Simulation summary

When a 2D form of In2TeSe (in-plane εxx = εyy = -2%) is calculated with rSCAN (remark: doubtful), the electron affinity χ is 4.07 eV.

When a 2D form of Mo2SSe3 (uniaxial ε = +3% along the shortest lattice translation) is calculated with DFT (PBE) (remark: doubtful), the electron affinity χ is 3.99 eV.